DFT results

formula & case & theory & remark & result \\
\hline
vacuum-separated HfO$_{2}$ (100) slab containing 6 cation layers and constructed from the monoclinic structure (space group P21/c) & 27 Å² surface cell, each side modified by 1 × (−3 O, +2 N) & one-shot HSE06 on r2SCAN+rVV10 orbitals and geometries & not checked against measurements; the k-mesh can miss a band edge & bulk-referenced EA on the higher-vacuum-level side of the slab 1.06 eV; bulk-referenced electron affinity (lower-vacuum-level side) 0.95 eV \\
6-cation-layer brookite TiO$_{2}$(001) slab in vacuum & reference cell for hkl: 9.2 × 5.4 × 5.1 Å, adsorbate loading per face: 2 HF per 50 Å² & one-shot HSE06 on r2SCAN+rVV10 orbitals and geometries & not checked against measurements; sensitive to the arrangement of H; one-shot gaps come out too wide in this compound; the k-mesh can miss a band edge & E$_{vac}$ − E$_{CBM}$(bulk) averaged over both faces 4.45 eV \\
a free-standing (111) film of 5 cation layers cut from polar orthorhombic (Pca21) ZrO2 & polar axis c, with 1 HF taken up on each face per 46 Å² cell & r2SCAN+rVV10 & not checked against measurements; it may have no barrier to the lower form; sensitive to the arrangement of H; only metastable; the k-mesh can miss a band edge & E$_{vac}$ − E$_{CBM}$(bulk) at the positive polar face 2.69 eV; electron affinity (EA) based on the bulk conduction band edge, on the face with negative polarisation charge 4.18 eV \\
vacuum-separated Hf$_{0.5}$Zr$_{0.5}$O$_{2}$ (001) slab containing 6 cation layers and constructed from the monoclinic structure (space group P21/c) & interleaved Hf and Zr planes, top and bottom surfaces each with 1 NH$_{3}$ adsorbed per 27 Å² cell & r2SCAN+rVV10 & not checked against measurements; sensitive to the arrangement of H; the k-mesh can miss a band edge & bulk-referenced EA on the higher-vacuum-level side of the slab 2.26 eV; bulk-referenced electron affinity (lower-vacuum-level side) 2.11 eV \\
isolated slab of 8 cation layers cleaved from bulk α-Al$_{2}$O$_{3}$ (corundum, R$\bar{3}$c) along the (10$\bar{1}$0) plane & Miller indices referred to a 4.8 × 4.8 × 13.0 Å cell, clean surface & r2SCAN+rVV10 & not checked against measurements; the k-mesh can miss a band edge & E$_{vac}$ − E$_{CBM}$(bulk) averaged over both faces 0.75 eV \\
isolated slab of 2 cation layers cleaved from bulk α-Ga$_{2}$O$_{3}$ (corundum, R$\bar{3}$c) along the (11$\bar{2}$0) plane & Miller indices referred to a 5.0 × 5.0 × 13.4 Å cell, clean surface & HSE06 on r2SCAN+rVV10 geometries & not checked against measurements; it may have no barrier to the lower form; only metastable; the k-mesh can miss a band edge & E$_{vac}$ − E$_{CBM}$(bulk) averaged over both faces 4.43 eV \\
c-CeO$_{2}$(100) (fluorite, Fm-3m, free-standing slab, 6 cation layers) & 1 NH$_{3}$ adsorbed on each surface per 29 Å² cell & one-shot HSE06 on r2SCAN+rVV10 orbitals and geometries & not checked against measurements; sensitive to the arrangement of H; one-shot gaps come out too wide in this compound; the k-mesh can miss a band edge & E$_{ea}$ averaged over the two sides 2.44 eV; calculated electronic band gap (counting any surface states) 3.8 eV \\
unsupported w-AlN(0001) film (P6_3mc, 6 cation layers) & 3 H⁺ on the negative surface balanced by as many OH⁻ on the positive surface, adsorbed in a 33 Å² (2×2) cell & r2SCAN+rVV10 & not checked against measurements; sensitive to the arrangement of H; the k-mesh can miss a band edge & E$_{vac}$ − E$_{CBM}$(bulk) at the positive polar face 0.95 eV; electron affinity (EA) based on the bulk conduction band edge, on the face with negative polarisation charge -0.66 eV \\
freestanding (001)-oriented rutile SnO$_{2}$ (P42/mnm) film 3 cation layers thick & bare surfaces & one-shot HSE06 on r2SCAN+rVV10 orbitals and geometries & not checked against measurements; a one-shot gap may be too wide; the k-mesh can miss a band edge & E$_{ea}$ averaged over the two sides 5.30 eV; calculated electronic band gap (counting any surface states) 2.1 eV \\
free-standing (0001) film of 6 cation layers cut from layered hexagonal (P63/mmc) ZnO & Miller indices referred to a 3.4 × 3.4 × 4.4 Å cell, clean surface & HSE06 on r2SCAN+rVV10 geometries & not checked against measurements; the k-mesh can miss a band edge & E$_{vac}$ − E$_{CBM}$(bulk) averaged over both faces 3.66 eV \\
freestanding (110)-oriented film of rocksalt MgO (Fm-3m, 3 cation layers thick) & bare surfaces & r2SCAN+rVV10 & not checked against measurements; the k-mesh can miss a band edge & E$_{vac}$ − E$_{CBM}$(bulk) averaged over both faces -0.84 eV \\